| compound | symmetry | method | result |
|---|---|---|---|
| GaMnZr | Imma, #74 | r²SCAN | energy of formation -0.45 eV/atom |
| CuZnS₂O₈ | P2₁/c, #14 | r2SCAN+U | mean spins with what they induce (Cu) 1 μB |
| Y3P2Se | I4/mmm | r²SCAN | width of hyperbolic range 0.00 eV; mean interband ε2 from 800 to 2500 nm 1.1 |
| V₂MgO₄ | Pbcm, #57 | r2SCAN+U | quadrupole coupling size (V) 7.94 MHz; highest NQR line (V) 1.68 MHz |